Rb2Ba2(O2)3 in I213 was studied in r²SCAN, where its mass loss as O$_{2}$ in the first decomposition step equals 5.9 %.
MoTcFeB2 in Cmmm (transition: Néel) was studied in PBE linear response, mean field, where its mean-field T_N from linear-response exchange constants equals 415 K.
Within HSE06+D3, PbLu2Se4 in Cmcm is found to have a theoretical smallest valence-to-conduction band separation at the same k-point of 2.32 eV, a density of 8.09 g/cm³ and a ΔE vs. competing phases of 10 meV/atom. In the lab, PbLu2Se4 (orthorhombic, Pnma) shows a density of 7.8206 g/cm³ (calculated from X-ray cell).
LaY2Co2 in C2/m was studied in GGA-PBEsol, where its volume equals 22 Å3/atom.